At the DFT (PBEsol) level, a neutral W vacancy (next to 6 Ta and 2 W) in Ta2W3 (R-3m) (35-atom cell, Ta-rich) shows an energy of formation of 3.41 eV.
According to MS1, a neutral tellurium vacancy (next to 3 Bi and 3 Sb) in BiSb2Te3 (P-3m1, No. 164) (relative to the pure elements, supercell of 48 atoms) (remark: doubtful: it includes the strain energy of another functional's geometry) has an energy of formation of 1.84 eV.
At the DFT (r2SCAN) level, substitutional manganese on the chromium site in CrRh7 (Fm-3m, No. 225) (1 of 4 replaced) shows a N(E) within ~0.4 eV of E_F of 1.096 states/eV per atom, a spin polarization near the Fermi level of 16.35 % and a highest spin moment of any atom of 4.026 μB.
At the r2SCAN+SOC level, the (110) facet of AlMgPt2 (P4/mmm, No. 123) (8.2 Å thick) shows a N(E) within ~0.2 eV of E_F of 0.410 states/eV per atom.
At the DFT (PBEsol) level, the (100) facet of Hf5RhSb2 (I4/mcm, No. 140) (10.9 Å thick) shows a theoretical band-gap energy of 0.00 eV.
According to DFT (r2SCAN), MoTa4V (I4/mmm, No. 139) has a N(E) within ~0.4 eV of E_F of 1.199 states/eV per atom, a Hill-averaged shear modulus G_H of 61.43 GPa, a polycrystalline Young's modulus (Hill) of 167.9 GPa, an alloy formation enthalpy from the P4/mmm parent compounds Ta2Mo and Ta2V of 3.201 meV per atom, a ν_H of 0.366 and a polycrystalline longitudinal sound velocity of 4.511 km s⁻¹.
At the HSE12s level, Al3NiPtRh (P4mm, No. 99) shows a N(E) within ~0.4 eV of E_F of 0.259 states/eV per atom.
According to r2SCAN+rVV10, the (010) facet of CaPb2Te3 (Immm, No. 71) (6.4 Å thick) has a CBM depth below vacuum of 2.91 eV.
At the DFT (PBEsol) level, Cu2LiS4Sb (Pc, No. 7) shows a mean interatomic distance between copper and its 4 nearest neighbouring atoms of 2.270 Å and a mean interatomic distance between lithium and its 4 nearest neighbouring atoms of 2.404 Å.
At the Stillinger-Weber (force field) level, Hg2Se2Te3Zn3 (Cm, No. 8) shows a volume of 28.2 Å^3/atom.
At the HSE12s level, a neutral Ni interstitial in Zr3Ti4NiSi8 (Pm) (32-atom cell) (remark: doubtful: the average over energy may be far from the value at the Fermi level itself, and can even change the other way) shows a N(E) within ~0.4 eV of E_F of 0.332 states/eV per atom.
According to DFT (r2SCAN), Cl substituting for S (site 2 of 2) in a sheet of In4Se3S (1 in 4) has a unit-cell parameter a of 4.029 Å, a unit-cell edge length b of 13.90 Å, a geometric thickness (center to center of the outermost atoms) of 5.484 Å, an avg. dopant–NN distance (3 neighbors) of 2.739 Å and a relative change in area per atom of 1.232 %.
At the DFT (r2SCAN) level, the (100) facet of As5HfLa4 (I4, No. 79) (9.4 Å thick) shows an electron work function of 3.07 eV.
At the DFT (r2SCAN) level, a neutral ruthenium vacancy in Ga2PtRu (P4/mmm, No. 123) (32 atoms/cell) shows a N(E) within ~0.4 eV of E_F of 0.266 states/eV per atom.
According to r2SCAN+rVV10, substitutional molybdenum on the tungsten site in Nb6RhW (Pm-3, No. 200) (1 of 4 replaced) has a substitution energy of -0.06 eV.
At the DFT (r2SCAN) level, a neutral N interstitial in ScHf4In5 (P4/mmm) (40-atom cell, from the pure elements) (remark: doubtful) shows an energy of formation of -1.12 eV.